Calculated properties

DFT-LDA predicts that a two-dimensional crystal of PbSnO2 in P2_1/m, monoclinic (thickness of 2 layers) has an ionisation energy of 4.31 eV.
DFT (PBE) predicts that a two-dimensional crystal of Bi3Sb3Se8S has an ionisation energy of 5.63 eV.
HSE03 predicts that a (001)-oriented surface of rutile hafnium(IV) oxide in P4_2/mnm, tetragonal (8.0 Å thick film) has an ionisation energy of 6.14 eV.
PBE+D3 gives a (11-20)-oriented surface of Mg2AsI in R3m, rhombohedral (8.9 Å thick film) an ionisation energy of 5.12 eV.
TPSS gives a (110)-oriented surface of niobium(III) nitride in I4_1md, tetragonal (6.2 Å thick film) an ionisation energy of 2.80 eV.
HSE06@PBE predicts that a (11-20)-oriented surface of ordered In0.25Ga0.25Al0.5P in P3m1, trigonal (5.9 Å thick film) has an ionisation energy of 6.09 eV.
DFT-LDA predicts that a (001) film of AlTaO4 (about 10 Å thick, with Se for the outermost O) has an ionisation energy of 6.23 eV.
r2SCAN meta-GGA gives the (001) surface of rock-salt CaSe in Fm-3m (11.8 Å film) an ionisation energy of 5.01 eV.